DFT results

compound	space group	functional	elastic constant C13 [GPa]	elastic constant C33 [GPa]	elastic constant C44 [GPa]	Poisson's ratio (Hill average)	longitudinal speed of sound in a polycrystal [km/s]	transverse speed of sound in a polycrystal [km/s]
Lu$_2$SbBi	R$\bar{3}$m	GGA-PBEsol	48.96	95.52	55.46	0.258	3.355	1.917
SrLa$_2$SnO$_6$	R$\bar{3}$	r²SCAN	41.13	144.2	40.60	0.282	5.191	2.858